Simulation summary

| compound | case | theory | d(O_ads–Cu_surf), shortest [angstrom] | q_Bader of the adsorbed molecule [e] |
|---|---|---|---|---|
| Cu (100), bare | Mo(CO)6 adsorbed, 1.01 nm² supercell | r2SCAN+rVV10 | 2.89 | -0.09 |